Q: What does DFT-r2SCAN give for YSc2MgC [P4/mmm]?
A: The interband ε2 at 0.5 eV is 18, the interband ε2 at 0.75 eV is 16, the interband ε2 at 1 eV is 15, the interband ε2 at 1.25 eV is 17, the interband ε2 at 1.5 eV is 18 and the interband ε2 at 2 eV is 14.